Within PBE, RuWAl (P3m1) is found to have a V/N of 15.0 Å³ per atom.
Pd2Ni3Co2Fe (Pm) was studied in MACE-MPA-0 (machine-learned potential), where its ΔEf equals 0.04 eV per atom.
The (11-20) surface of ordered Mg0.5Zn0.5Se (P3m1) (6.2 Å thick film) was studied in HSE06@PBE, where its CBM depth below vacuum equals 3.30 eV.
Si4Ge3C (P-43m) was studied in GFN1-xTB (tight binding), where its V/N equals 19.5 Å³ per atom.
The (11-20) surface of AlB2-type ZrB2 (P6/mmm) (4.7 Å film) was studied in LDA, where its vacuum work function equals 4.25 eV. As measured, ZrB2 (P6/mmm) has a work function of 3.69 eV (extrapolated to 0 K from linear high-temperature dependence).
Bi_Ge (site 2 of 4) in ordered Sn0.125Si0.375Ge0.5 (P3m1) (on 1 of 16 sublattice sites) was studied in r²SCAN, where its density of states N(E) averaged over approximately EF ± 0.4 eV equals 0.142 states/eV per atom.
The (11-20) surface of PbSiC2 (R3m) (6.8 Å thick film) was studied in PBEsol, where its calculated band gap equals 0.19 eV.
Within PBE, MoSi2-type AlAu2 (remark: doubtful: it includes the strain energy of another functional's geometry) is found to have a ΔEf of -0.31 eV per atom. When AlAu2 (phase not stated) is measured, the formation enthalpy is -25 kcal/mol (298 K).